Calculated properties

Compound & Symmetry & Case & Functional & Result \\
\hline
O16 Ru7 Ti1(100) surface & Immm, No. 71 & - & r²SCAN & hydrogen adsorption energy calculated with the r²SCAN functional -1.10 eV \\
Mn3 Pd7(510) surface & C2/m, No. 12 & - & r²SCAN & hydrogen adsorption energy calculated with the r²SCAN functional -0.53 eV; oxygen adsorption energy calculated with the r²SCAN functional 0.04 eV; hydrogen adsorption energy minus oxygen adsorption energy with the r2SCAN meta-GGA functional -0.57 eV \\
MAX-phase Zr₂InN(0001) surface & - & slab: large & r²SCAN & hydrogen adsorption energy calculated with the r²SCAN functional -1.532 eV \\
Hf2Ni2Pd & P4/mbm & (201) surface & r²SCAN & hydrogen adsorption energy calculated with the r²SCAN functional -0.83 eV; sulfur adsorption energy calculated with the r²SCAN functional -2.93 eV; hydrogen adsorption energy minus sulfur adsorption energy with the r2SCAN meta-GGA functional 2.10 eV \\
ReGaGe & I4mm & (110) surface, slab: large & r²SCAN & hydrogen adsorption energy calculated with the r²SCAN functional -0.889 eV \\
Ge9 Pd25(10-10) surface & P-3, No. 147 & - & r²SCAN & hydrogen adsorption energy calculated with the r²SCAN functional -0.50 eV; r2SCAN-calculated adsorption energy E_ads for CO -1.716 eV; r²SCAN adsorption energy difference ΔE_H − ΔE_CO 1.21 eV \\
Al2 Ga1 Ti1(111) surface & P4/mmm, No. 123 & slab: large & r²SCAN & hydrogen adsorption energy calculated with the r²SCAN functional -0.27 eV; r2SCAN-calculated adsorption energy E_ads for OH -1.131 eV; r²SCAN adsorption energy difference ΔE_H − ΔE_OH 0.86 eV \\
BaPd4Bi12 & Im-3 & (100) surface, slab: large & r²SCAN & hydrogen adsorption energy calculated with the r²SCAN functional 0.23 eV; r2SCAN-calculated adsorption energy E_ads for CO -0.60 eV; r²SCAN adsorption energy difference ΔE_H − ΔE_CO 0.83 eV \\